Computed values

alpha-quartz SiO2 (P3221), Fe on Si's site, charge 0, spin 2, about C2 symmetry, nucleus: O with 2 Si at 1.61 Å, 4.03 Å from the atom with the most spin, mean of 2 alike; DD-PBE0 on HSE06 geometries; isotropic ¹⁷O hyperfine constant A_iso: -0.32 MHz; anisotropic ¹⁷O hyperfine coupling constant b (A∥ = a + 2b): -0.35 MHz; electric quadrupole interaction constant eQV_zz/h of O-17: -5.27 MHz; spin-up minus spin-down electron count in the atom's Voronoi cell: 0.004 electrons
monoclinic hafnium oxide (P21/c, no. 14), complex formed by a vacancy on the oxygen sublattice and an aluminum substitutional on hafnium, charge 0, spin 1/2, on the O site with 3 Hf at a mean 2.08 Å, about C1 symmetry, nucleus: O with 1 Al at 1.91 Å and 2 Hf at 2.03 to 2.05 Å, 3.69 Å from the atom with the most spin; PBEsol on HSE06 geometries; isotropic ¹⁷O hyperfine constant A_iso: -15.9 MHz; anisotropic ¹⁷O hyperfine coupling constant b (A∥ = a + 2b): -2.48 MHz; electric quadrupole interaction constant eQV_zz/h of O-17: 0.57 MHz; spin-up minus spin-down electron count in the atom's Voronoi cell: 0.040 electrons
alpha-Al2O3 (R-3c), Cl on O's site next to a vacancy of O, charge 0, spin 1/2, about C1 symmetry, nucleus: O with 4 Al at 1.82 to 2.01 Å, 2.62 Å from the atom with the most spin; DD-PBE0 on HSE06 geometries; isotropic ¹⁷O hyperfine constant A_iso: -69.2 MHz; anisotropic ¹⁷O hyperfine coupling constant b (A∥ = a + 2b): -7.62 MHz; electric quadrupole interaction constant eQV_zz/h of O-17: 2.23 MHz; spin-up minus spin-down electron count in the atom's Voronoi cell: 0.057 electrons